DFT results

Within transition-state theory on rev-vdW-DF2//r²SCAN+rVV10, (cyclopentadienyl)trimethoxohafnium adsorbed on Mo(110) (clean surface) (1.12 nm² cell, gas at 10 Pa) (remark: this method missed its lab check on desorption) is found to have a common logarithm of the fraction of sites occupied by the intact molecule at equilibrium at 250 °C, disregarding reactions of 0.0.